{"compound": "interstitial F in amorphous InGaZnO4 of low density (5.24 g/cm³)", "system": "at a site where it rests at charge -1 as a fluoride ion, with F bonded to Ga at 2.18 Å, In at 2.20 Å, In at 2.33 Å, Fermi level at the conduction band minimum, against ½F2", "method": "HISS", "remark": "a learned potential made the glass; not checked against measurements; one site in one model", "formation energy (charge -1) [eV]": -3.40}
{"compound": "gas-phase dissociation AsMe2(NHMe) → AsMe2 + NHMe", "method": "CCSD(T)//ωB97X-D3(BJ)", "remark": "not checked against measurements", "bond dissociation energy at 0 K [eV]": 2.72}
{"compound": "Al,Y-codoped polar orthorhombic (Pca2_1) HfO2 with Al on 6.25% and Y on 6.25% of the cation sites and compensating vacancies on 3.12% of the O sites", "system": "stress-free, one quasi-random Hf28Al2Y2O62 cell, single domain, axis 1 the long one and 3 along the polarization as counted from fluorite", "method": "PBEsol", "remark": "not checked against measurements; the polar phase is strongly distorted", "piezoelectric constant d33,f of a clamped film (along c) [pm/V]": -13.05}
{"compound": "F⁺ fragment ion production via e⁻ + SbOF2 → SbOF + F⁺ + 2e⁻ in the gas phase", "method": "ωB97M-V//ωB97X-D3(BJ)", "remark": "not checked against measurements", "thermochemical threshold energy at 0 K [eV]": 20.50}
{"compound": "uncovered amorphous HfO2 surface", "system": "reaction Hf* + TiF4(g) → [1 Ti in Hf's place]* + HfF4(g) at a top Hf atom (originally bonded to 5 O), 1.19 nm² cell", "method": "r2SCAN+rVV10", "remark": "not checked against measurements; one patch of a glass that a learned potential made", "reaction energy of the conversion [eV]": 0.55}
{"compound": "4H-silicon carbide", "space_group": "P63mc", "system": "H–O defect pair (H_i–O_i), 4H polytype, charge 0, spin 1/2, about C1 symmetry, nucleus: C with 4 Si at 1.87 to 1.90 Å, 4.57 Å from the atom with the most spin", "method": "r2SCAN on HSE06 geometries", "remark": "this charge is never the stable one", "net spin on the atom (in its Voronoi cell) [electrons]": 0.014}
{"compound": "loss of one H atom from adsorbed CH3C(C)CC(CH)CH2 to the Ru(10-15) surface, leaving CH2C(C)CC(CH)CH2* and H*", "method": "harmonic transition-state theory on RPBE//rev-vdW-DF2", "log10 of the forward rate constant in s⁻¹ (200 °C)": 6.4, "log10 of the forward rate constant in s⁻¹ (300 °C)": 7.5, "log10 of the forward rate constant in s⁻¹ (400 °C)": 8.2, "log10 of the backward rate constant in s⁻¹ (300 °C, per site at unit coverages)": 6.4}
{"compound": "alpha-quartz SiO2", "space_group": "P3221", "system": "Se on O's site, charge +1, spin 1/2, about C1 symmetry, nucleus: O with 2 Si at 1.62 to 1.63 Å, 3.25 Å from the atom with the most spin", "method": "PBEsol on HSE06 geometries", "isotropic ¹⁷O hyperfine coupling a [MHz]": -9.48, "axial ¹⁷O hyperfine coupling b (A∥ = a + 2b) [MHz]": -3.53, "quadrupole coupling eQVzz/h of ¹⁷O [MHz]": -4.96, "net spin on the atom (in its Voronoi cell) [electrons]": 0.029}
{"compound": "the aqueous equilibrium [Pd(H2O)4]²⁺ + C2O4²⁻ ⇌ [Pd(C2O4)(H2O)2] + 2 H2O", "system": "ligand, in any protonation state: oxalate", "method": "PBE0-D3(BJ)/SMD//B3LYP-D4 with 12 explicit outer waters", "remark": "the same calculation in ωB97M-V/SMD missed its lab check; the method's mean absolute error on like measurements is 2.2 log units; a structure keeps a stray imaginary mode", "log10 of the binding constant at 25 °C": 10.8}
{"compound": "hydrogen-terminated silicon (100)-(2×1) with one hydrogen atom at each end of every dimer", "system": "band of the symmetric C-H stretch of CH3 bonded to C (one mode per cell) at the reacting site after the step Si-H* + Hf(NEtMe)4 → Si-NEtMe* + HfH(NEtMe)3, 1.2 nm² cell", "method": "rev-vdW-DF2", "remark": "the product may have lower forms", "mean length of the stretching bonds [Å]": 1.102}
{"compound": "Ir(MeCp)(cod) adsorbed on Ir(111)", "system": "cod: 1,5-cyclooctadiene", "method": "detailed balance with unit sticking on rev-vdW-DF2", "remark": "this method missed its lab check on binding energies", "log10 of the desorption rate constant in s⁻¹ (200 °C)": 4.1, "log10 of the desorption rate constant in s⁻¹ (300 °C)": 6.5, "log10 of the desorption rate constant in s⁻¹ (400 °C)": 8.2}
{"compound": "Mo(CO)2 adsorbed on N-precovered Mo(321) with 10.8 N atoms per nm²", "system": "1.11 nm² cell", "method": "r2SCAN+rVV10//rev-vdW-DF2", "remark": "the same calculation in rev-vdW-DF2 missed its lab check on clean surfaces; the surface itself rearranges; the layer rearranges into a higher form than its reference, and a lower one may exist; the layer has a lower arrangement that the search missed; the search may have missed a lower arrangement of the layer", "formation energy (against Mo(s), CH4(g), H2O(g) and H2(g)) [eV]": 2.61, "change in adsorption energy from the clean surface (positive if weaker) [eV]": 1.36}
{"compound": "dissociation step *CHCHCCHCHCHC → *CCHCHCHC + *C2H2 on the (111) facet of Rh", "method": "optB88-vdW//rev-vdW-DF2", "remark": "not checked against measurements", "reaction energy (each species adsorbed separately) [eV]": -0.03}
{"compound": "gaseous Te(SiMe3)", "system": "name: (trimethylsilyl)tellurium", "method": "r2SCAN-D4//ωB97X-D3(BJ)", "remark": "not checked against measurements", "vertical ionization energy [eV]": 8.06, "adiabatic ionization energy [eV]": 7.88, "vertical electron affinity [eV]": 1.99, "adiabatic electron affinity [eV]": 2.15, "anion vertical detachment energy [eV]": 2.30}
{"compound": "*SiFI2 → *SiFI + *I on t-WSi2(112) (tetragonal phase, Si-terminated)", "method": "harmonic transition-state theory on rev-vdW-DF2", "remark": "this method missed its lab check on barriers; the surface itself rearranges", "log10 of the forward rate constant in s⁻¹ (200 °C)": 12.3, "log10 of the forward rate constant in s⁻¹ (300 °C)": 12.3, "log10 of the forward rate constant in s⁻¹ (400 °C)": 12.3, "log10 of the backward rate constant in s⁻¹ (300 °C, per site at unit coverages)": 9.4}
{"compound": "antipolar orthorhombic (Pbca) HfO2 with Ca on 6.25% of the cation sites and Mo on 6.25% of the cation sites", "system": "stress-free, one quasi-random Hf28Ca2Mo2O64 cell", "method": "r2SCAN+rVV10", "remark": "not checked against measurements", "theoretical band gap (counting any defect levels) [eV]": 2.09}
{"compound": "gaseous Fe(CO)4(CNMe)⁺", "system": "doublet, cation of: tetracarbonyl(methyl isocyanide)iron", "method": "ωB97X-D3(BJ)", "shortest Fe-C distance (center to ligand) [Å]": 1.872, "longest Fe-C distance (center to ligand) [Å]": 1.942, "smallest C-Fe-C angle [degrees]": 88, "largest C-Fe-C angle [degrees]": 167}
{"compound": "Langmuir–Hinshelwood step NH* + O* → OH* + N* on Al/Ni-terminated NiAl(110)", "method": "rev-vdW-DF2", "remark": "not checked against measurements", "reaction energy (each species adsorbed separately) [eV]": 0.81}
{"compound": "L10 TiAl(111) roughened by 0.5 monolayer of its own atoms on random lattice sites", "system": "mean of 2 samples, 111 Å² surface cell", "method": "LAK + Boltzmann transport", "remark": "the same calculation in r2SCAN missed its lab check on pure metals; a lower electronic state was found but not used", "diffuseness 1 - p of electron scattering (share of drift momentum lost, 0 if specular)": 0.870, "added resistivity times thickness per surface of a thick film (averaged over current directions) [μΩ cm nm]": 15.86, "added resistivity times thickness per surface of a thick film (current along [1-10]) [μΩ cm nm]": 12.56, "added resistivity times thickness per surface of a thick film (current along [11-2]) [μΩ cm nm]": 19.15}
{"compound": "sapphire (aluminum oxide)", "system": "Mg replacing Al (Mg_Al), charge 0, spin 1/2, about C1 symmetry, nucleus: O with 3 Al at 1.87 to 2.05 Å and 1 Mg at 2.34 Å, with the most spin", "method": "r2SCAN on HSE06 geometries", "remark": "in a test radical the isotropic part was over 25% off the all-electron value", "isotropic ¹⁷O hyperfine coupling a [MHz]": -76.6, "axial ¹⁷O hyperfine coupling b (A∥ = a + 2b) [MHz]": -90.9}
{"compound": "clean Ge(001)-(2×1) with a top layer of Si", "system": "reaction SiH2Cl2(g) → SiHCl2* + H* (dissociative adsorption) at the two atoms of one dimer (bare Si and bare Si), 2.56 nm² cell", "method": "r2SCAN+rVV10", "remark": "this method missed its lab check on barriers", "activation barrier (from the adsorbed state) [eV]": 0.18, "transition-state energy (relative to the separated reactants) [eV]": -0.25, "reverse barrier [eV]": 2.15, "overall barrier (largest rise from any state to a later one) [eV]": 0.18}
{"compound": "polar orthorhombic (Pca21) Hf0.5Zr0.5O2 with Mg on 6.25% of the cation sites and compensating vacancies on 3.12% of the O sites", "system": "(001) film at -2% biaxial strain, one quasi-random Hf15Zr15Mg2O62 cell", "method": "r2SCAN", "remark": "not checked against measurements", "theoretical band gap (counting any defect levels) [eV]": 4.34}
{"compound": "NH2 on TiN(100) with mixed N/Ti termination", "system": "1.07 nm² cell", "method": "RPBE//rev-vdW-DF2", "remark": "not checked against measurements", "mean formation energy per adsorbate (0.9 per nm², against NH3(g) and H2(g)) [eV]": -0.01, "mean formation energy per adsorbate (3.7 per nm², against NH3(g) and H2(g)) [eV]": -0.04, "mean formation energy per adsorbate (5.6 per nm², against NH3(g) and H2(g)) [eV]": -0.02, "mean formation energy per adsorbate (7.5 per nm², against NH3(g) and H2(g)) [eV]": 0.05, "mean formation energy per adsorbate (9.3 per nm², against NH3(g) and H2(g)) [eV]": 0.14, "mean formation energy per adsorbate (11.2 per nm², against NH3(g) and H2(g)) [eV]": 0.22}
{"compound": "gas-phase dissociative electron attachment e⁻ + InCl(OMe) → InCl + OCH3⁻", "method": "CCSD(T)//ωB97X-D3(BJ)", "remark": "not checked against measurements", "thermochemical threshold energy at 0 K [eV]": -0.51}